N3 Nb1 Ta2 (#8), under biaxial strain of -1% in the (001) plane by DFT-PBEsol → V/N 11 Å³ per atom
Hg2 S1 Se1 (#186) by PET-MAD-S 1.6 (machine-learned potential) → Voigt–Reuss–Hill shear modulus 13.45 GPa, Hill Young's modulus EH 37.02 GPa, C11 67.72 GPa, C12 43.27 GPa, C13 36.22 GPa, C33 80.96 GPa
Fe2 Pd1 Pt1 (#12) by DFT-PBEsol → electronic DOS in a window of about ±0.2 eV centered on the Fermi energy 0.809 states/eV per atom, Fermi velocity averaged over the Fermi surface 3.575 10⁵ m/s, spin polarization around the Fermi energy -59.61 %, maximum local spin moment 2.905 μB
Al9 Co2 Eu1 (#191), +4.5% uniaxial strain parallel to [1-100] by DFT-PBE → average lateral strain -1.059 %
Co1 Ni6 Pd1 (#166), pressurized to 20 GPa by EAM (force field) → V/N 10 Å³ per atom
Fe2 Mn1 Pt9 (#123) by DFT-PBE → electronic DOS in a window of about ±0.4 eV centered on the Fermi energy 0.925 states/eV per atom, spin polarization around the Fermi energy -19.78 %, maximum local spin moment 3.703 μB
Cd1 Mo1 O6 Se1, freestanding sheet, in-plane εxx = εyy = -3% by rSCAN → ionization potential (IP) 9.0 eV
In5P4As (R3m), -1.5% biaxial strain in the (0001) plane by PBE+D3 → calculated Eg^dir 0.151 eV
Ge1 Sb2 Se1 Te3, freestanding sheet, in-plane εxx = εyy = +1% by HSE06@PBE (remark: doubtful) → ionization potential (IP) 4.8 eV
Ca2 O6 Ti1 Zr1 (#123) by DFT-PBE → lattice parameter a 4.035 Å, cell length c 8.002 Å, crystal density 4.018 g cm⁻³, mean nearest-neighbour distance 2.126 Å
Mn2Co2N (Cmmm) by PET-OMat-S (machine-learned potential) → Voigt–Reuss–Hill shear modulus 89.02 GPa, Hill Young's modulus EH 226.4 GPa, isotropic Poisson ratio (VRH) 0.272, polycrystalline P-wave velocity 6.015 km/s, aggregate shear-wave velocity VS 3.367 km/s, elastic-constant Debye temperature TD 514.1 K
η-AuSn4 (#68), at the lattice parameters of CuSn4 by DFT-PBE → mean nearest-neighbour distance 2.862 Å, mean bond length between the Au site and its 8 nearest neighbours 2.875 Å
HfZr5Ti4Si6 (Amm2) by DFT-PBEsol (remark: doubtful: it includes the strain energy of another functional's geometry) → heat of formation -0.9 eV per atom
As4 Cs1 Fe4 Rb1 (#65), under biaxial strain of -3.6% in the (100) plane, other dimensions fixed by DFT-PBE → mean nearest-neighbour distance 2.545 Å, shortest center-to-vertex distance in the Cs coordination polyhedron 3.416 Å, longest Cs–neighbour distance in the first coordination sphere 3.688 Å
Ge4 S1 Se3 (#6) by DFT (LDA) → V/N 21 Å³ per atom
zinc blende ZnS (#216), under biaxial strain of -1% in the (111) plane by DFT (LDA) → calculated Eg^dir 2.081 eV; vs expt.: unstrained ZnS (zinc blende, F-43m): band gap 3.7 eV